[SCAN0] Zn2CdS2Se (Cmc21): optical reflectance for 589 nm light = 15.34 %, index of refraction at 589 nm = 2.287, extinction coefficient κ (λ = 589 nm) = 0.000, index of refraction at 193 nm = 3.086, extinction coefficient κ (λ = 193 nm) = 1.148
[r2SCAN] Ag6GeSO8 (#141): optical reflectance for 589 nm light = 18.57 %, index of refraction at 589 nm = 2.468, extinction coefficient κ (λ = 589 nm) = 0.311, index of refraction at 193 nm = 1.739, extinction coefficient κ (λ = 193 nm) = 0.686
[r2SCAN] Zr3Ti3GaSb2 (#189): optical reflectance for 589 nm light = 49.97 %, index of refraction at 589 nm = 2.639, extinction coefficient κ (λ = 589 nm) = 2.803, index of refraction at 193 nm = 2.036, extinction coefficient κ (λ = 193 nm) = 2.225
[MGGAC] Sc4SnGeO4 (#65): optical reflectance for 589 nm light = 12.01 %, index of refraction at 589 nm = 1.714, extinction coefficient κ (λ = 589 nm) = 0.653, index of refraction at 193 nm = 1.297, extinction coefficient κ (λ = 193 nm) = 1.116
[PBEsol] HfZrMoO6 (Cm): optical reflectance for 589 nm light = 20.17 %, index of refraction at 589 nm = 2.583, extinction coefficient κ (λ = 589 nm) = 0.321, index of refraction at 193 nm = 2.454, extinction coefficient κ (λ = 193 nm) = 1.046
[v2-sregTM] Rh3CoAl4 (#123): optical reflectance for 589 nm light = 48.22 %, index of refraction at 589 nm = 2.824, extinction coefficient κ (λ = 589 nm) = 2.682, index of refraction at 193 nm = 2.221, extinction coefficient κ (λ = 193 nm) = 1.831
[r2SCAN] LaPt4Al3 (#12): optical reflectance for 589 nm light = 65.73 %, index of refraction at 589 nm = 2.184, extinction coefficient κ (λ = 589 nm) = 3.919, extinction coefficient κ (λ = 193 nm) = 1.635
[HSE06+BSE] α-PbO2-type GeO2 (Pbcn): optical reflectance for 589 nm light = 12.17 %, index of refraction at 589 nm = 2.071; vs measured: GeO2 (amorphous): refractive index = 1.61 (at 587.1 nm)
[PBEsol] WTiSiGe3 (#5): optical reflectance for 589 nm light = 53.28 %, index of refraction at 589 nm = 3.974, extinction coefficient κ (λ = 589 nm) = 3.047, index of refraction at 193 nm = 1.735, extinction coefficient κ (λ = 193 nm) = 3.527
[r2SCAN] Ca2CdO3 (#164), F(O) center (next to 3 Ca and 3 Cd), 1 in 12: optical reflectance for 589 nm light = 9.807 %, index of refraction at 589 nm = 1.911, extinction coefficient κ (λ = 589 nm) = 0.043, index of refraction at 193 nm = 2.085, extinction coefficient κ (λ = 193 nm) = 0.833
[PBEsol] V2MoWO10 (#81): optical reflectance for 589 nm light = 15.66 %, index of refraction at 589 nm = 2.217, extinction coefficient κ (λ = 589 nm) = 0.406, index of refraction at 193 nm = 1.625, extinction coefficient κ (λ = 193 nm) = 1.134
[PBEsol] Mg2GeO4 (#141): optical reflectance for 589 nm light = 9.858 %, index of refraction at 589 nm = 1.915, extinction coefficient κ (λ = 589 nm) = 0.000, index of refraction at 193 nm = 2.127, extinction coefficient κ (λ = 193 nm) = 0.444; vs measured: Mg2GeO4 (spinel, Fd-3m): refractive index = 1.768 (at 589 nm)
[HLE16] CdI2-type NiO2, B(O) center, 1 in 18: optical reflectance for 589 nm light = 48.78 %, index of refraction at 589 nm = 3.691, extinction coefficient κ (λ = 589 nm) = 2.611, index of refraction at 193 nm = 0.700, extinction coefficient κ (λ = 193 nm) = 1.618
[v2-sregTM] RuPt7Al8 (Pm-3m) (remark: doubtful): optical reflectance for 589 nm light = 44.12 %, index of refraction at 589 nm = 2.054, extinction coefficient κ (λ = 589 nm) = 2.318
[PBEsol] Ca6CoNiMn2O12 (#155) (remark: not the ground state): optical reflectance for 589 nm light = 18.56 %, index of refraction at 589 nm = 2.506, extinction coefficient κ (λ = 589 nm) = 0.133, index of refraction at 193 nm = 1.923, extinction coefficient κ (λ = 193 nm) = 1.057
[PBEsol] In2AlPSbAs (#6): optical reflectance for 589 nm light = 39.91 %, index of refraction at 589 nm = 4.136, extinction coefficient κ (λ = 589 nm) = 1.074, index of refraction at 193 nm = 0.923, extinction coefficient κ (λ = 193 nm) = 2.321